Calculated properties

## amorphous HfO2 with a surface OH density of 6.7 nm⁻², C atom (bonded to N and 3 C) of intact adsorbed tBuNH2, coverage = 0.84/nm2
HSE06 ΔSCF on r2SCAN+rVV10 geometries results
remark: its lab check passed, but had no case like this; one small patch, and a learned potential made the glass
core-level C 1s binding energy (from the vacuum level of the adsorbate-free surface, calibrated to one measured line): 291.11 eV

## rutile titanium dioxide, palladium at the titanium position, charge -2, spin 1, about D2h symmetry, nucleus: O with 2 Ti at 1.86 Å and 1 Pd at 2.10 Å, 2.1 Å from the atom with the most spin, mean of 2 alike
r2SCAN on HSE06 geometries results
quadrupole coupling eQVzz/h of ¹⁷O: -2.93 MHz
net spin on the atom (in its Voronoi cell): 0.051 electrons

## clausthalite (lead selenide), chlorine interstitial, μi = μi(pure element) for every species
rev-vdW-DF2 with HSE06 band edges results
remark: a lower state may be missing; not checked against measurements
formation energy with Fermi level in mid gap: 0.73 eV
most stable charge with Fermi level in mid gap: -1 e

## ZB indium phosphide, phosphorus–oxygen complex (P_In–O_P), charge +1, C3v symmetry, local vibrational mode: the 5th highest of 7 found about its light atoms, in a phonon gap
r²SCAN results
remark: its lab check passed, but had no case like this; further local modes may be missing
isotope shift of the harmonic wavenumber (¹⁸O in place of ¹⁶O at the defect's O): -9.7 cm-1

## perovskite SrZrO3 with 2 Y for Sr and 1 Sr vacancy in 8 formula units, lowest arrangement found, stress-free, space group Pm
HSE06 on r2SCAN+rVV10 geometries results
remark: not checked against measurements
theoretical band gap: 5.46 eV

## OH adsorbed on bare rutile-phase GeO2(110), non-dissociative adsorption, θ = 0.93 nm⁻²
HSE06-D3//r2SCAN+rVV10 results
remark: not checked against measurements; the program warned about an electronic state; a self-trapped state could be lower; the gap nearly closes, so it's sensitive to the cell and method; depends on the slab's thickness
adsorption energy (negative if bound): -0.55 eV

## oxygen vacancy with H added, close to the interface between Al2O3 and As-terminated In0.5Ga0.5As(001), 5.2 Å into amorphous Al2O3 from interface 1, the upper As-terminated In0.5Ga0.5As(001) face against Al2O3
HSE06 results
remark: one site in one model; not checked against measurements
binding energy (positive if bound) relative to a free H atom (charge +1 before and after): 3.48 eV

## amorphous HfO2 film on amorphous In2O3, Hf atom (bonded to 6 O at 1.96 to 2.33 Å; 2.3 Å from the defect's centre; 0.6 Å into the amorphous HfO2 from the interface) at an O vacancy (charge 0; 1.3 Å into the amorphous In2O3 from the interface) in a stack
r2SCAN ΔSCF on HSE06 geometries results
remark: atoms' shifts narrowly missed their lab check; one small model of the interface; the frozen core made Hf's shifts 21% too large in test molecules
core-level Hf 4f binding-energy shift (relative to the same atom without the defect): -0.11 eV

## β-Si3N4 (0001) facet functionalized with NH2 at 6.0/nm² and NH at 6.0/nm², N atom (in a molecule with no bond to the surface; bonded to 2 C and Si; accepting an H bond from N; one of 2 alike) of intact adsorbed SiH2(NEt2)2, coverage = 0.67/nm2
HSE06 ΔSCF on r2SCAN+rVV10 geometries results
remark: not checked against measurements
core-level N 1s binding-energy shift (relative to N bonded to 2 C and Si in gaseous SiH2(NEt2)2): -0.83 eV

## O dangling bond (backed by one Si) with added H near the interface of SiO2 on Si(111) (model 2), 0.7 Å into the a-SiO2 from interface 2
r²SCAN results
remark: one site in one model; a lower structure may be missing; the same calculation in HSE06 missed its lab check
passivation reaction energy (negative if exothermic) exchanging atoms with H2 molecules (Fermi level at mid-gap of Si): -1.79 eV

## individual manganese atom adsorbed on the (0001) surface of ruthenium under an equibiaxial compressive strain of 3%
transition-state theory on PBEsol with r2SCAN+rVV10's prefactor results
remark: not checked against measurements
rate per path of hopping in the easiest direction (25 °C): 3.6e+09 s⁻¹
rate per path of hopping in the easiest direction (100 °C): 1.3e+10 s⁻¹
rate per path of hopping in the easiest direction (250 °C): 5.5e+10 s⁻¹

## bare NiSi(010), in the setting Pnma, whose b is the shortest axis, B atom (bonded to 3 C, and to Si and Ni of the surface) of intact adsorbed BMe3, coverage 0.89 per nm²
PBEsol ΔSCF on r2SCAN+rVV10 geometries results
remark: not checked against measurements; the thin slab distorts; the surface is metastable, as it has a lower form
core-level B 1s binding-energy shift (relative to B bonded to 3 C in gaseous BMe3, after adding the adsorbate-free surface's work function): -1.92 eV